Crystal; Case; Functional; Remark; Energy of the transition state relative to the gas-phase reactant [eV]
dissociation step *CH₃OH → *CH₃ + *OH on O/Mo(110) with 8.0 O atoms per nm² already on the surface; simulation cell of 1.12 nm² in the surface plane; r2SCAN+rVV10//rev-vdW-DF2; "the same calculation in rev-vdW-DF2 missed its lab check on clean surfaces' barriers; any barrier to entering the layer is left out"; 0.08
reaction Ru(CH2CHCH2)2(cod)* → Ru(CH2CHCH2)(cod)* + CH2CHCH2* on Ru(0001) precovered with 7.5 O per nm²; 1.59 nm² cell, cod: 1,5-cyclooctadiene; optB88-vdW//rev-vdW-DF2; "the same calculation in rev-vdW-DF2 missed its lab check on clean surfaces' barriers; any barrier to entering the layer is left out; the saddle is mainly another motion than the bond's breaking"; -0.52